Computed values

At the PBEsol + harmonic transition-state theory on rescaled r2SCAN geometries and vibrations level, B diffusing interstitially in molybdenum disilicide (MoSi<sub>2</sub>) (space group I4/mmm) (fastest direction: [001], at 1 bar B<sub>2</sub>H<sub>6</sub> and 1 bar H<sub>2</sub>, dilute limit, compound formation neglected) (remark: not checked against measurements) shows a log10 of the permeability in atoms/(m s) (100 °C) of -27.6, a log10 of the permeability in atoms/(m s) (400 °C) of -2.9 and a log10 of the permeability in atoms/(m s) (800 °C) of 8.6.